harmonic transition-state theory on RPBE//rev-vdW-DF2 run on *CH3CH(CH3)OH → *CH3CH(CH2)OH + *H on Ru(0001) predosed with fluorine to 11.8 atoms nm⁻², 1.02 nm² surface supercell (remark: the barrier may be too high, as the path starts above the reactants' lowest state; may be too fast, as any rise to the separated fragments isn't counted) finished: log10 of the forward rate constant in s⁻¹ (200 °C) = -8.8, log10 of the forward rate constant in s⁻¹ (300 °C) = -5.1, log10 of the forward rate constant in s⁻¹ (400 °C) = -2.5
harmonic transition-state theory on rev-vdW-DF2 run on bond scission in Ir(CH2CHCH2)(CO)3* to give Ir(CH2CHCH2)(CO)2* and CO* on Ir(111) with a pre-existing CH2CHCH2 adlayer of density 3.1 nm⁻², 1.61 nm² surface supercell (remark: this method missed its lab check on clean surfaces' barriers; a bond is so stretched that an adsorbate may be little more than its pieces; a ligand is bound by another atom than usual; may be too fast, as any rise to the separated fragments isn't counted) finished: log10 of the forward rate constant in s⁻¹ (200 °C) = 11.9, log10 of the forward rate constant in s⁻¹ (300 °C) = 12.1, log10 of the forward rate constant in s⁻¹ (400 °C) = 12.2
harmonic transition-state theory on rev-vdW-DF2 run on the reaction Mo(N(CH3)2)4* → Mo(N(CH3)2)3* + N(CH3)2* on Mo(110) precovered with 14.3 Zn per nm², 1.75 nm² cell (remark: this method missed its lab check on clean surfaces' barriers; DFT didn't follow the whole path; may be too fast, as any rise to the separated fragments isn't counted) finished: log10 of the forward rate constant in s⁻¹ (200 °C) = -0.8, log10 of the forward rate constant in s⁻¹ (300 °C) = 0.9, log10 of the forward rate constant in s⁻¹ (400 °C) = 2.1, log10 of the reaction probability per collision from the gas (300 °C) = -8.8
harmonic transition-state theory on RPBE//rev-vdW-DF2 run on Al(CH3)Cl2* dissociation into AlCl2* and CH3* on Rh(100) (remark: the saddle is mainly another motion than the bond's breaking) finished: log10 of the forward rate constant in s⁻¹ (200 °C) = 11.0, log10 of the forward rate constant in s⁻¹ (300 °C) = 11.2, log10 of the forward rate constant in s⁻¹ (400 °C) = 11.3, log10 of the backward rate constant in s⁻¹ (300 °C, per site at unit coverages) = 9.2, log10 of the reaction probability per collision from the gas (300 °C) = 0.0